Relaxed structures from a DFT study of Cl on C's site at the Si core of the Frank partial of vacancy type in SiC (P63mc)

They can include metastable forms and reference structures, such as a clean host or a free molecule. Learned potentials proposed many of the starting structures, and made any amorphous part.

The defect in the dipole's cell (C359ClSi360, charge +1), relaxed in r2SCAN:
720
Lattice="15.9459 -19.0004 0.0069 16.0182 19.0004 0.1043 0 0 12.3107" pbc="T T T"
C 15.93 -9.075 0.031
Si 19.456 -8.447 0.045
C 19.468 -6.553 0.069
C 14.191 -6.488 0.051
Si 15.972 -5.932 0.068
C 16.026 -4.061 0.106
C 21.237 -4.013 0.091
C 10.708 -3.706 0.068
Si 17.781 -3.437 0.111
Si 12.544 -3.336 0.104
C 17.87 -1.566 0.149
C 8.99 2.863 0.12
Si 21.251 3.993 0.145
C 10.689 5.604 0.118
Si 7.116 5.737 0.067
C 16.011 5.931 0.123
C 21.277 5.852 0.106
Si 12.461 6.37 0.12
Si 17.771 6.574 0.115
C 7.123 7.652 0.065
C 12.47 8.25 0.097
C 17.768 8.465 0.091
Si 10.665 8.668 0.085
Si 15.992 9.081 0.091
C 10.668 10.553 0.063
C 12.691 -1.511 0.187
Si 10.979 -0.871 0.236
Si 16.126 -0.933 0.161
Si 21.331 -0.89 0.153
C 16.125 0.93 0.193
Si 14.388 1.551 0.208
Si 19.537 1.558 0.222
C 14.296 3.409 0.163
C 19.494 3.424 0.156
Si 10.735 3.742 0.155
Si 16.033 4.058 0.153
C 11.044 0.918 0.295
C 21.278 0.925 0.305
Si 9.223 1.022 0.4
Si 6.356 0.228 1.223
C 4.497 -0.356 1.344
C 25.211 0.471 1.334
C 7.998 -3.316 1.406
C 2.632 -2.899 1.443
Si 4.459 -2.305 1.417
Si 0.794 0.326 1.425
C 16.789 -16.749 1.469
C 18.618 -14.201 1.52
C 13.231 -14.037 1.501
Si 15.029 -13.49 1.513
Si 20.403 -13.527 1.548
C 15.039 -11.569 1.543
C 9.729 -11.096 1.519
Si 13.282 -10.822 1.536
C 7.943 -8.384 1.501
Si 11.509 -8.146 1.539
C 6.164 -5.672 1.476
Si 7.968 -5.222 1.462
Si 24.222 -1.121 1.533
C 30.903 -0.298 1.538
Si 27.187 0.441 1.484
C 6.351 2.284 1.48
Si 2.666 2.875 1.469
C 20.397 -11.594 1.575
Si 18.601 -11.004 1.562
C 18.591 -9.1 1.581
C 13.262 -8.929 1.555
C 23.913 -8.727 1.6
Si 16.819 -8.461 1.577
Si 22.071 -8.365 1.595
C 16.838 -6.569 1.604
C 22.054 -6.486 1.611
C 11.516 -6.263 1.557
Si 23.843 -6.14 1.602
Si 18.597 -5.943 1.614
Si 13.333 -5.832 1.592
C 18.645 -4.067 1.642
C 13.395 -3.983 1.639
Cl 23.914 -3.958 1.6
Si 20.377 -3.393 1.642
Si 9.815 -3.01 1.61
C 29.153 -2.94 1.564
Si 26.136 -2.388 1.593
C 27.36 2.506 1.565
Si 29.183 3.02 1.576
Si 8.038 3.301 1.633
Si 23.883 3.806 1.574
C 8.029 5.216 1.619
C 23.933 5.651 1.587
Si 25.757 6.006 1.602
Si 9.775 6.09 1.647
Si 20.416 6.512 1.642
C 9.791 7.983 1.629
Si 7.977 8.36 1.606
C 15.123 8.423 1.634
C 20.417 8.393 1.621
Si 23.993 8.727 1.608
Si 13.332 8.941 1.631
Si 18.655 9.08 1.625
C 13.317 10.842 1.608
C 18.64 10.978 1.606
Si 11.513 11.3 1.601
Si 22.2 11.418 1.602
Si 16.858 11.637 1.603
C 11.491 13.214 1.588
C 16.841 13.558 1.582
Si 13.232 14.103 1.58
Si 18.639 14.177 1.575
Si 14.991 16.757 1.554
Si 15.174 -3.418 1.65
C 15.276 -1.554 1.698
C 20.482 -1.541 1.683
Si 13.547 -0.915 1.724
Si 18.715 -0.931 1.694
C 18.694 0.929 1.75
Si 16.954 1.565 1.731
C 11.681 3.32 1.706
C 16.897 3.44 1.696
C 22.096 3.36 1.689
Si 13.412 3.988 1.697
Si 18.642 4.06 1.69
C 13.374 5.839 1.663
C 18.641 5.933 1.658
Si 15.127 6.537 1.658
C 9.951 -1.179 1.804
C 13.569 0.926 1.757
Si 11.828 1.505 1.808
Si 22.17 1.52 1.89
C 8.766 -0.069 2.047
C 7.284 -0.559 2.612
Si 24.474 1.289 2.838
Si 7.18 -2.509 2.9
Si 3.569 0.305 2.917
C 14.054 -16.676 3.004
Si 15.879 -16.092 3.012
C 15.917 -14.167 3.048
Si 12.382 -13.296 3.044
Si 8.844 -7.846 3.04
C 8.831 -5.947 3.018
Si 5.312 -4.945 3.007
C 5.348 -3.002 2.967
C 1.726 -0.322 2.954
C 3.59 2.238 3
Si 5.405 2.903 3.027
Si 17.712 -13.558 3.063
C 17.715 -11.637 3.094
C 12.382 -11.381 3.071
Si 15.937 -10.972 3.087
Si 21.255 -10.906 3.126
Si 10.635 -10.566 3.06
C 15.93 -9.075 3.109
C 21.237 -9.015 3.138
C 10.597 -8.675 3.071
Si 14.171 -8.367 3.101
Si 19.456 -8.447 3.13
C 14.191 -6.488 3.128
C 24.786 -6.201 3.15
Si 15.972 -5.932 3.147
Si 10.657 -5.57 3.095
Si 26.526 -5.251 3.124
C 10.708 -3.706 3.145
C 26.501 -3.358 3.147
Si 28.176 -2.279 3.067
C 23.14 -1.436 3.114
C 28.12 -0.227 3.072
Si 29.985 0.378 3.085
C 24.702 3.101 3.092
Si 26.552 3.324 3.105
C 5.383 4.869 3.081
C 26.602 5.25 3.138
Si 7.116 5.737 3.145
Si 23.076 6.334 3.138
C 7.123 7.652 3.143
C 23.076 8.207 3.145
C 10.668 10.553 3.145
C 21.302 10.849 3.143
C 15.973 10.983 3.146
Si 14.175 11.557 3.143
Si 19.537 11.589 3.141
C 14.147 13.495 3.123
C 19.528 13.509 3.119
Si 15.931 14.194 3.118
C 15.915 16.122 3.098
Si 17.734 16.754 3.085
Si 24.813 -8.09 3.179
C 19.467 -6.553 3.153
Si 21.211 -5.892 3.172
C 16.026 -4.061 3.182
C 21.23 -4.015 3.177
Si 17.781 -3.437 3.188
Si 12.544 -3.336 3.182
C 17.87 -1.566 3.229
Si 16.126 -0.933 3.24
Si 21.329 -0.891 3.227
C 8.99 2.863 3.198
C 14.295 3.409 3.241
C 19.494 3.423 3.234
Si 10.735 3.742 3.232
Si 21.251 3.994 3.224
Si 16.033 4.058 3.231
C 10.689 5.603 3.194
C 16.011 5.931 3.201
C 21.277 5.852 3.183
Si 12.461 6.37 3.197
Si 17.771 6.574 3.193
C 12.47 8.249 3.174
C 17.768 8.465 3.168
Si 10.666 8.668 3.167
Si 21.321 8.96 3.155
Si 15.992 9.081 3.169
C 12.691 -1.511 3.265
Si 10.979 -0.871 3.313
C 16.126 0.93 3.271
Si 14.388 1.551 3.286
Si 19.53 1.557 3.3
Si 22.854 -3.231 3.389
C 11.044 0.918 3.373
C 21.266 0.921 3.383
Si 9.223 1.022 3.478
Si 6.357 0.228 4.301
C 4.497 -0.357 4.422
C 25.274 0.465 4.415
C 16.788 -16.75 4.546
Si 7.968 -5.222 4.539
C 7.998 -3.316 4.484
C 2.633 -2.9 4.522
Si 4.46 -2.305 4.495
Si 0.798 0.324 4.504
Si 2.666 2.875 4.547
C 18.618 -14.201 4.598
C 13.234 -14.033 4.579
Si 15.032 -13.487 4.591
Si 20.404 -13.527 4.628
C 15.04 -11.568 4.621
C 9.729 -11.095 4.596
Si 18.601 -11.004 4.641
Si 13.282 -10.822 4.614
C 13.262 -8.929 4.633
C 7.943 -8.384 4.579
Si 11.509 -8.145 4.616
C 11.516 -6.263 4.634
C 6.164 -5.672 4.553
C 29.121 -2.918 4.638
Si 24.249 -1.088 4.624
C 30.913 -0.3 4.619
Si 27.221 0.549 4.559
C 6.351 2.284 4.558
C 27.369 2.531 4.644
Si 14.982 16.762 4.632
C 20.396 -11.596 4.656
C 18.59 -9.101 4.662
C 23.916 -8.764 4.69
Si 16.819 -8.462 4.656
Si 22.108 -8.326 4.68
C 16.835 -6.571 4.683
C 22.106 -6.451 4.692
Si 18.593 -5.946 4.697
Si 13.333 -5.832 4.669
Si 23.849 -5.74 4.692
C 18.629 -4.071 4.723
C 13.395 -3.983 4.716
C 23.849 -3.911 4.708
Si 15.175 -3.418 4.728
Si 20.358 -3.407 4.746
Si 9.815 -3.01 4.687
Si 25.515 -2.971 4.66
Si 29.194 3.032 4.652
Si 8.038 3.302 4.711
Si 23.882 3.807 4.651
C 8.029 5.216 4.697
C 23.933 5.651 4.666
C 13.373 5.84 4.741
C 18.641 5.933 4.736
Si 25.756 6.007 4.679
Si 9.778 6.089 4.726
Si 15.127 6.537 4.736
Si 20.416 6.511 4.72
C 9.795 7.976 4.707
Si 7.979 8.354 4.69
C 15.123 8.423 4.712
C 20.417 8.393 4.699
Si 23.993 8.727 4.686
Si 13.331 8.94 4.71
Si 18.655 9.08 4.703
C 13.319 10.84 4.686
C 18.64 10.978 4.683
Si 11.516 11.299 4.682
Si 22.2 11.418 4.679
Si 16.858 11.637 4.681
C 11.488 13.213 4.66
C 16.841 13.558 4.66
Si 13.219 14.105 4.653
Si 18.639 14.176 4.653
C 15.276 -1.554 4.776
C 20.486 -1.55 4.761
Si 13.547 -0.915 4.802
Si 18.72 -0.933 4.773
C 13.569 0.926 4.835
C 18.694 0.927 4.83
Si 16.955 1.564 4.811
C 11.681 3.32 4.783
C 16.897 3.439 4.774
C 22.096 3.359 4.766
Si 13.411 3.989 4.775
Si 18.642 4.059 4.769
C 9.951 -1.179 4.881
Si 11.828 1.505 4.886
Si 22.175 1.517 4.958
C 8.766 -0.069 5.125
C 7.284 -0.559 5.689
Si 24.492 1.285 5.908
C 5.348 -3.002 6.045
Si 7.181 -2.509 5.978
C 1.727 -0.323 6.033
Si 3.57 0.304 5.995
C 14.045 -16.689 6.082
Si 15.877 -16.098 6.091
C 15.913 -14.172 6.125
Si 17.711 -13.56 6.141
Si 12.383 -13.294 6.122
C 12.382 -11.381 6.149
Si 10.635 -10.566 6.138
C 10.597 -8.675 6.149
Si 8.844 -7.846 6.117
C 8.831 -5.947 6.096
Si 5.312 -4.945 6.085
C 28.069 -0.265 6.122
C 3.589 2.237 6.077
Si 5.405 2.902 6.105
C 17.713 -11.639 6.172
Si 15.937 -10.972 6.166
Si 21.259 -10.897 6.202
C 15.93 -9.075 6.188
C 21.245 -9.004 6.21
Si 14.171 -8.367 6.179
Si 19.463 -8.443 6.206
Si 24.801 -8.054 6.226
C 19.472 -6.552 6.229
C 14.19 -6.488 6.206
C 24.796 -6.18 6.215
Si 15.971 -5.932 6.225
Si 21.222 -5.877 6.238
Si 10.657 -5.57 6.173
Si 26.526 -5.266 6.208
C 10.708 -3.706 6.223
Si 22.985 -3.318 6.247
C 26.491 -3.336 6.203
Si 28.173 -2.324 6.17
C 23.155 -1.428 6.186
Si 29.973 0.358 6.15
C 24.702 3.098 6.168
Si 26.55 3.333 6.189
C 5.383 4.867 6.159
C 26.602 5.253 6.216
Si 7.115 5.736 6.224
Si 23.075 6.334 6.216
C 7.122 7.646 6.223
C 23.076 8.207 6.223
C 17.768 8.465 6.246
Si 10.662 8.675 6.244
Si 21.321 8.96 6.233
Si 15.992 9.081 6.246
C 10.662 10.559 6.221
C 21.302 10.849 6.221
C 15.973 10.983 6.224
Si 14.175 11.557 6.219
Si 19.537 11.589 6.218
C 14.143 13.497 6.197
C 19.528 13.508 6.197
Si 15.93 14.192 6.195
C 15.91 16.12 6.174
Si 17.733 16.752 6.162
C 16.023 -4.061 6.261
C 21.246 -4.007 6.254
Si 17.778 -3.438 6.271
Si 12.544 -3.336 6.259
C 17.87 -1.567 6.307
C 12.691 -1.511 6.343
Si 16.127 -0.933 6.317
Si 21.358 -0.909 6.308
C 16.125 0.93 6.35
C 8.99 2.862 6.276
C 14.295 3.409 6.319
C 19.495 3.422 6.311
Si 10.735 3.741 6.311
Si 21.251 3.993 6.301
Si 16.033 4.058 6.309
C 10.69 5.602 6.273
C 16.011 5.93 6.279
C 21.277 5.852 6.261
Si 12.459 6.372 6.275
Si 17.771 6.574 6.271
C 12.468 8.251 6.252
Si 10.98 -0.871 6.391
Si 14.388 1.551 6.364
Si 19.54 1.554 6.377
C 11.044 0.918 6.45
C 21.277 0.915 6.456
Si 9.223 1.022 6.555
Si 6.357 0.228 7.379
C 4.498 -0.357 7.5
C 25.264 0.462 7.499
C 16.785 -16.752 7.624
C 6.164 -5.672 7.631
Si 7.968 -5.222 7.617
C 7.999 -3.316 7.562
C 2.633 -2.901 7.598
Si 4.46 -2.306 7.572
Si 0.795 0.323 7.58
Si 27.199 0.534 7.635
C 6.351 2.283 7.635
Si 2.665 2.874 7.625
C 18.617 -14.202 7.676
C 13.233 -14.036 7.656
Si 15.03 -13.489 7.669
Si 20.404 -13.526 7.704
C 15.039 -11.57 7.698
C 20.396 -11.593 7.73
C 9.729 -11.095 7.674
Si 18.601 -11.003 7.718
Si 13.282 -10.822 7.692
C 18.592 -9.1 7.737
C 13.261 -8.929 7.71
Si 16.821 -8.461 7.733
C 7.943 -8.383 7.656
Si 11.509 -8.146 7.694
C 11.516 -6.264 7.712
Si 13.332 -5.832 7.747
Si 25.507 -2.972 7.746
C 29.11 -2.93 7.72
Si 24.236 -1.097 7.69
C 30.9 -0.304 7.693
C 27.368 2.524 7.718
Si 29.191 3.028 7.731
Si 23.88 3.805 7.73
C 23.933 5.65 7.743
C 11.491 13.215 7.744
C 16.84 13.557 7.737
Si 13.221 14.094 7.735
Si 18.639 14.176 7.731
Si 14.979 16.757 7.709
C 23.92 -8.755 7.756
Si 22.113 -8.317 7.751
C 16.836 -6.57 7.76
C 22.113 -6.445 7.766
Si 18.597 -5.942 7.77
Si 23.864 -5.726 7.756
C 18.638 -4.067 7.799
C 13.393 -3.983 7.794
C 23.853 -3.904 7.753
Si 15.173 -3.418 7.806
Si 20.381 -3.406 7.798
Si 9.815 -3.01 7.765
C 20.489 -1.548 7.838
Si 18.727 -0.934 7.849
Si 8.039 3.301 7.788
C 22.095 3.359 7.844
Si 18.642 4.058 7.845
C 8.03 5.214 7.774
C 13.373 5.84 7.819
C 18.641 5.932 7.813
Si 25.755 6.008 7.757
Si 9.777 6.091 7.803
Si 15.127 6.537 7.814
Si 20.415 6.511 7.797
C 9.795 7.977 7.784
Si 7.98 8.362 7.761
C 15.123 8.423 7.79
C 20.417 8.393 7.776
Si 23.993 8.728 7.763
Si 13.331 8.941 7.786
Si 18.655 9.08 7.78
C 13.318 10.842 7.763
C 18.64 10.978 7.761
Si 11.513 11.298 7.757
Si 22.2 11.418 7.757
Si 16.858 11.636 7.759
C 15.276 -1.554 7.854
Si 13.547 -0.915 7.88
C 13.569 0.926 7.913
C 18.696 0.927 7.906
Si 16.957 1.564 7.887
C 11.681 3.32 7.861
C 16.897 3.439 7.851
Si 13.411 3.989 7.853
C 9.951 -1.179 7.959
Si 11.828 1.505 7.964
Si 22.171 1.516 8.035
C 8.766 -0.069 8.203
C 7.285 -0.559 8.767
Si 24.486 1.284 8.986
C 5.348 -3.002 9.122
Si 7.181 -2.509 9.056
C 1.725 -0.323 9.108
Si 3.57 0.304 9.072
C 14.044 -16.689 9.16
Si 15.876 -16.099 9.169
C 15.913 -14.172 9.203
Si 17.711 -13.56 9.218
Si 12.382 -13.295 9.2
C 17.713 -11.639 9.249
C 12.382 -11.382 9.226
Si 15.937 -10.972 9.242
Si 10.635 -10.566 9.216
C 10.597 -8.675 9.226
Si 8.844 -7.846 9.195
C 8.83 -5.947 9.174
Si 5.312 -4.946 9.162
C 28.066 -0.266 9.194
Si 29.971 0.358 9.23
C 3.589 2.236 9.155
Si 5.405 2.902 9.182
C 24.701 3.098 9.246
C 5.383 4.867 9.235
C 15.911 16.119 9.248
Si 17.733 16.752 9.238
Si 21.259 -10.897 9.275
C 15.93 -9.075 9.264
C 21.245 -9.004 9.283
Si 14.171 -8.367 9.256
Si 19.464 -8.443 9.28
Si 24.801 -8.053 9.289
C 19.473 -6.552 9.304
C 14.19 -6.488 9.283
C 24.796 -6.179 9.295
Si 15.971 -5.932 9.301
Si 21.222 -5.876 9.301
Si 10.657 -5.57 9.251
Si 26.526 -5.265 9.293
C 16.023 -4.061 9.338
C 21.247 -4.006 9.325
C 10.708 -3.706 9.301
Si 17.778 -3.438 9.339
Si 12.544 -3.336 9.338
Si 22.986 -3.317 9.258
C 26.491 -3.335 9.283
Si 28.173 -2.325 9.261
C 23.154 -1.427 9.261
Si 26.549 3.33 9.268
C 26.601 5.251 9.292
C 10.69 5.602 9.35
Si 7.115 5.736 9.299
C 21.276 5.853 9.338
Si 23.075 6.335 9.293
Si 17.771 6.574 9.348
C 7.122 7.646 9.296
C 23.076 8.208 9.3
C 12.468 8.252 9.33
C 17.768 8.465 9.324
Si 10.662 8.675 9.319
Si 21.321 8.96 9.311
Si 15.992 9.081 9.324
C 10.662 10.56 9.298
C 21.302 10.849 9.298
C 15.973 10.983 9.302
Si 14.176 11.557 9.297
Si 19.537 11.589 9.296
C 14.144 13.497 9.279
C 19.528 13.508 9.274
Si 15.93 14.192 9.273
C 17.871 -1.567 9.383
C 12.691 -1.511 9.42
Si 16.127 -0.933 9.394
Si 21.356 -0.908 9.379
C 16.127 0.93 9.427
Si 14.389 1.551 9.441
C 8.99 2.862 9.354
C 14.296 3.409 9.396
C 19.494 3.422 9.389
Si 10.735 3.742 9.388
Si 21.25 3.994 9.378
Si 16.033 4.058 9.386
C 16.011 5.93 9.357
Si 12.459 6.372 9.353
Si 10.979 -0.871 9.469
C 11.044 0.918 9.528
C 21.274 0.915 9.534
Si 19.538 1.554 9.453
Si 9.223 1.022 9.633
Si 6.357 0.228 10.456
C 7.998 -3.316 10.639
Si 4.46 -2.306 10.65
C 4.497 -0.357 10.577
C 25.27 0.469 10.578
C 16.786 -16.751 10.702
C 13.233 -14.034 10.734
Si 15.031 -13.488 10.747
C 7.943 -8.384 10.734
C 6.164 -5.672 10.709
Si 7.968 -5.222 10.695
C 2.633 -2.9 10.675
Si 0.796 0.324 10.657
Si 27.215 0.545 10.714
C 6.351 2.284 10.713
Si 2.665 2.875 10.702
C 18.617 -14.202 10.753
Si 20.403 -13.527 10.78
C 15.039 -11.569 10.776
C 20.396 -11.596 10.804
C 9.729 -11.096 10.752
Si 18.601 -11.004 10.794
Si 13.282 -10.822 10.77
C 18.59 -9.101 10.812
C 13.262 -8.929 10.788
C 23.916 -8.763 10.823
Si 16.819 -8.462 10.809
Si 22.109 -8.326 10.823
Si 11.509 -8.146 10.772
C 16.835 -6.571 10.836
C 22.107 -6.45 10.839
C 11.516 -6.264 10.79
Si 18.593 -5.946 10.842
Si 13.333 -5.832 10.825
Si 23.85 -5.739 10.82
C 23.852 -3.909 10.799
Si 9.815 -3.01 10.843
Si 25.515 -2.966 10.83
C 29.124 -2.922 10.8
Si 24.247 -1.084 10.751
C 30.907 -0.302 10.768
C 27.369 2.528 10.795
Si 29.193 3.029 10.81
Si 23.88 3.809 10.806
C 23.932 5.652 10.819
Si 25.756 6.006 10.836
Si 7.979 8.354 10.833
Si 23.993 8.727 10.841
C 13.319 10.841 10.84
C 18.64 10.978 10.839
Si 11.516 11.301 10.832
Si 22.2 11.418 10.835
Si 16.858 11.637 10.836
C 11.487 13.216 10.829
C 16.841 13.558 10.815
Si 13.22 14.104 10.817
Si 18.639 14.176 10.808
Si 14.983 16.76 10.785
C 18.63 -4.071 10.874
C 13.395 -3.983 10.872
Si 15.174 -3.418 10.883
Si 20.357 -3.407 10.852
C 15.276 -1.554 10.931
C 20.487 -1.549 10.916
Si 18.721 -0.933 10.925
Si 8.038 3.302 10.866
C 11.681 3.32 10.939
C 16.897 3.439 10.929
C 22.095 3.361 10.92
Si 13.411 3.989 10.93
Si 18.642 4.059 10.923
C 8.029 5.216 10.852
C 13.373 5.84 10.896
C 18.642 5.933 10.891
Si 9.778 6.089 10.88
Si 15.127 6.537 10.891
Si 20.416 6.511 10.875
C 9.795 7.976 10.861
C 15.123 8.423 10.867
C 20.417 8.393 10.854
Si 13.331 8.941 10.863
Si 18.655 9.08 10.858
C 9.951 -1.179 11.037
Si 13.547 -0.915 10.957
C 13.569 0.926 10.99
C 18.697 0.927 10.984
Si 11.828 1.505 11.042
Si 16.957 1.564 10.965
Si 22.172 1.518 11.107
C 8.766 -0.069 11.28
C 7.284 -0.559 11.845
Si 22.852 -3.229 12.115
Si 7.18 -2.509 12.133
Si 3.569 0.305 12.15
Si 24.478 1.293 12.059
C 14.049 -16.682 12.239
Si 15.877 -16.095 12.249
Si 5.312 -4.945 12.24
C 5.347 -3.002 12.2
C 1.725 -0.322 12.186
C 28.102 -0.248 12.246
C 3.59 2.237 12.232
C 15.915 -14.169 12.28
Si 17.711 -13.559 12.296
Si 12.382 -13.297 12.279
C 17.714 -11.638 12.327
C 12.382 -11.382 12.304
Si 15.937 -10.972 12.321
Si 10.635 -10.567 12.294
C 10.597 -8.675 12.304
Si 14.171 -8.367 12.334
Si 24.814 -8.088 12.336
Si 8.844 -7.846 12.273
C 8.831 -5.947 12.252
Si 10.657 -5.57 12.328
C 26.511 -3.346 12.337
C 23.136 -1.433 12.334
Si 29.975 0.369 12.3
Si 5.405 2.903 12.26
C 24.701 3.104 12.319
C 5.383 4.869 12.313
Si 15.931 14.194 12.35
C 15.915 16.122 12.325
Si 17.734 16.753 12.315
Si 21.255 -10.906 12.35
C 21.237 -9.015 12.354
C 24.787 -6.198 12.362
Si 21.212 -5.891 12.366
Si 26.527 -5.245 12.378
Si 28.179 -2.29 12.356
Si 26.552 3.322 12.351
C 26.602 5.249 12.371
Si 23.076 6.334 12.371
C 23.076 8.207 12.378
Si 21.321 8.96 12.389
C 21.302 10.849 12.376
C 15.973 10.983 12.38
Si 14.175 11.557 12.374
Si 19.537 11.589 12.374
C 14.147 13.495 12.354
C 19.528 13.508 12.352
